Crystal  Case  Theory  Shortest distance from the molecule's O to an inhibitor's H [angstrom]  Precursor Mo height above the top non-hydrogen atom of the undisturbed layer [angstrom]  net QTAIM (Bader) charge of the adsorbed species [e]
bare molybdenum(110)  Mo(CO)6 adsorbed on a full inhibitor layer of benzotriazole (bound by benzotriazole → C6H5N3*; 2.0 per nm²), 1.54 nm² surface unit cell  r2SCAN+rVV10  2.38  3.5  -0.06